Computed values

formula & space group & method & incompressibility [GPa] \\
\hline
orthorhombic BaTeS3 & Pnma, no. 62 & r2SCAN+rVV10 & 31 \\
orthorhombic CuCdAlS3 & C2221, no. 20 & r2SCAN & 76 \\
rhombohedral Rh3In2Sn2 & R-3m, no. 166 & r2SCAN & 135 \\
CuCd2InSe4 & I-42m & r2SCAN+rVV10 & 59 \\
monoclinic HgCdSeS & Cc, no. 9 & r2SCAN+rVV10 & 58 \\
orthorhombic Zr2Ni3 & Fdd2, no. 43 & r2SCAN & 157 \\
trigonal Sr2SeCl2 & P-3m1, no. 164 & r2SCAN & 36 \\
tetragonal Ba3Sc2O6 & I4/mmm, no. 139 & r2SCAN & 102 \\